Simulation summary

formula & symmetry & system & method & remark & result \\
\hline
amorphous HfO2 with 6.7 OH per nm² & - & reaction O-[C6H11]* + HfCl4 → O-HfCl3* + [C6H11]Cl at a full inhibitor layer of 3-hexyne (bound by hexyne + H* → C6H11*; 2.5 per nm²), less one molecule per cell,, 1.19 nm² cell, gas at 10 Pa & transition-state theory on optB88-vdW//r²SCAN+rVV10 & not checked against measurements; one patch of a glass that a learned potential made; with estimated vibrations & log10 of the net rate per site in s⁻¹, ignoring competing reactions (150 °C) -6.6; log10 of the net rate per site in s⁻¹, ignoring competing reactions (250 °C) -2.9; log10 of the net rate per site in s⁻¹, ignoring competing reactions (350 °C) -0.4 \\
zinc-blende GaSb & F-43m & C on Ga's site, charge +1, no free-carrier scattering, 1e20 defects/cm³ & HSE06 (partly with r²SCAN force constants) + T-matrix and Boltzmann transport & the same calculation in r2SCAN missed its lab check on dopants that give free carriers; the defect's scattering is probably a little low & mean phonon-defect scattering rate (0.5 THz) 0.025 ns⁻¹; mean phonon-defect scattering rate (1 THz) 0.65 ns⁻¹; mean phonon-defect scattering rate (1.5 THz) 14 ns⁻¹; mean phonon-defect scattering rate (2 THz) 57 ns⁻¹; mean phonon-defect scattering rate (3 THz) 41 ns⁻¹ \\
bare NiAl(110) & - & C atom (in a molecule with no bond to the surface; bonded to 2 H and 2 C; one of 2 alike) of intact adsorbed Ru(EtCp)2, coverage 1.08 per nm² & r²SCAN ΔSCF on r²SCAN+rVV10 geometries & not checked against measurements & initial-state part of the C 1s shift (relative to C bonded to 2 H and 2 C in gaseous Ru(EtCp)2, after adding the adsorbate-free surface's work function) 0.52 eV \\
ion-pair production in the gas phase (e + SnF$_{2}$Cl$_{2}$ → SnF$_{2}$Cl⁺ + Cl⁻ + e) & - & - & ωB97M-V//ωB97X-D3(BJ) & not checked against measurements & thermochemical threshold energy at 0 K 9.50 eV \\
alpha-quartz SiO2 & P3221 & B on Si's site, net spin 1 μB at charge 0 and 0 μB at charge -1 & HSE06 & - & transition level above valence band (0/-1) 1.90 eV; transition level below conduction band (0/-1) 5.92 eV \\
2×1-reconstructed silicon (001) surface passivated with hydrogen & - & reaction Ga(CH3)3(g) + H* → Ga(CH3)2* + CH4(g) (exchange with a surface group; the two bonds swap partners) at a surface Si atom, 2.36 nm² surface cell & r²SCAN+rVV10 & not checked against measurements & activation barrier (from the adsorbed state) 1.03 eV; transition-state energy (relative to the separated reactants) 0.58 eV; reverse barrier (from the adsorbed products) 1.69 eV; overall barrier (largest rise from any state to a later one, desorption included) 1.03 eV \\
transition state for the gas-phase reaction of WCl$_{5}$ with Si(OH)$_{2}$(OSiH$_{3}$)$_{2}$ to give W(OSi(OH)(OSiH$_{3}$)$_{2}$)Cl$_{4}$ and HCl & - & doublet path; second reactant: a molecular model of a geminal silanol; surface modeled: silica & ωB97X-D3(BJ) & - & magnitude of the imaginary frequency 1007 cm-1; total Hirshfeld charge on the first reactant's atoms 0.00 e; net spin population on the first reactant's atoms 0.99 \\
dissociative attachment process e + IrF$_{2}$(OH) → F⁻ + IrF(OH) in the gas phase & - & - & ωB97M-V//ωB97X-D3(BJ) & not checked against measurements & thermochemical threshold energy at 0 K 0.03 eV \\
Si-terminated fluorite CoSi2(100) with one adsorbed O atom per cell & - & 113 Å² surface cell & LAK + Boltzmann transport & the same calculation in r2SCAN missed its lab check on pure metals; the bare face reconstructs in this cell & diffuseness 1 - p of electron scattering (share of drift momentum lost, 0 if specular) 0.646; added resistivity times thickness per surface of a thick film 10.52 μΩ cm nm; diffuse-scattering cross-section per defect 0.7 Å²; rise in resistivity times thickness over the clean surface's, scaled to one defect per nm² 0.12 μΩ cm nm \\
one Ar atom on free-standing monolayer h-BN with a six-atom hole (one ring) whose 6 rim atoms each carry one H & - & - & HSE06-D3(BJ) on r²SCAN+rVV10 geometries & r2SCAN+rVV10 missed its lab check on the few such cases measured; partly strain, at r2SCAN+rVV10's lattice constant & energy relative to the free gas (at the transition state for passing through) 1.79 eV; barrier to pass through the sheet from its physisorption well 1.88 eV \\
AlN & - & O incorporated on the N sublattice, charge 0, spin 1/2, about Cs symmetry, nucleus: O with 4 Al at 1.85 to 2.03 Å, part of the defect, 2.03 Å from the atom with the most spin & HSE06 & this charge is never the stable one & principal ¹⁷O hyperfine value (smallest in size) -244 MHz; principal ¹⁷O hyperfine value (middle in size) -245 MHz; principal ¹⁷O hyperfine value (largest in size) -273 MHz; core-polarization part of the isotropic ¹⁷O hyperfine coupling 2.80 MHz \\
wurtzite ZnO & P63mc & Ni on Zn's site, charge +1, 3 unpaired electrons, no free-carrier scattering, 1e20 defects/cm³ & HSE06 (partly with r²SCAN force constants) + T-matrix and Boltzmann transport & the same calculation in r2SCAN missed its lab check on dopants that give free carriers; the defect's scattering is probably a little low; leaves out scattering by the defect's spin or reorientation & mean phonon-defect scattering rate (1.5 THz) 0.37 ns⁻¹; mean phonon-defect scattering rate (2 THz) 1.2 ns⁻¹; mean phonon-defect scattering rate (3 THz) 8.6 ns⁻¹; mean phonon-defect scattering rate (4 THz) 17 ns⁻¹ \\
Hf(MeCp)2Me(OMe) adsorbed on bare TiN(100) & - & undissociated, 0.56 molecules/nm² & r²SCAN+rVV10 & - & shortest bond from adsorbate O to surface Ti 2.41 Å; largest change in Hf-O bond length on adsorption 0.111 Å; largest change in Hf-C bond length on adsorption -0.036 Å; largest change in C-O bond length on adsorption 0.031 Å \\
free pair of neutral technetium and cesium atoms & - & ΔE = E$_{pair}$ − ΣE_atom, lowest electronic state identified & scalar-relativistic CCSD(T) & not checked against measurements & interaction energy (0.35 Å apart) 8876.1 eV; interaction energy (0.4 Å apart) 6128.3 eV; interaction energy (0.45 Å apart) 4426.2 eV; interaction energy (0.5 Å apart) 3291.2 eV; interaction energy (0.6 Å apart) 1881.3 eV; interaction energy (0.7 Å apart) 1091.0 eV \\
dissociative attachment process e + GeHFCl$_{2}$ → F⁻ + GeHCl$_{2}$ in the gas phase & - & - & B2GP-PLYP-D3(BJ)//ωB97X-D3(BJ) & not checked against measurements & thermochemical threshold energy at 0 K 1.92 eV \\
SiHF$_{2}$ adspecies on the Si termination of NiSi$_{2}$(111) & - & - & rev-vdW-DF2 & this method missed its lab check & formation energy (against HF(g), SiH4(g) and H2(g)) -3.03 eV \\